Simulation summary

The (100) facet of Pt₃Co₄ (#139) (4.0 Å thick layer) was studied in MACE-MPA-0 (machine-learned potential), where its surface energy equals 2.18 J/m².

A neutral P vacancy in Rb2AsP2 (Fmmm) (30-atom cell) was studied in r2SCAN+D4, where its computed gap between filled and empty levels equals 0.273 eV.

Pb_Sb (site 1 of 2) in SnSc₈Sb₅ (#82) (1/10 substitution) was studied in r2SCAN+SOC, where its density of states within about 0.4 eV of the Fermi level equals 0.902 states/eV per atom.

Within r2SCAN+SOC, the (100) facet of AgNbHf (#129) (8.5 Å thick layer) (remark: doubtful: it includes the strain energy of another functional's geometry) is found to have a surface energy of 2.04 J/m².

MoZr₂O₆ (#12) was studied in LDA (remark: doubtful: it includes the strain energy of another functional's geometry), where its energy of formation equals -3.18 eV per atom.

Ni substituting for Fe in ScCoFeGe2 (I-4m2) (1 in 5) was studied in HSE06, where its substitution energy equals -1.92 eV.

The (10-10) facet of InAgSr (#189) (6.7 Å thick layer) was studied in r2SCAN, where its computed band gap equals 0.00 eV.

Within PBEsol, the (101) facet of Ni₄Co₂Zr (#139) (11.0 Å thick layer) is found to have a surface energy of 2.61 J/m².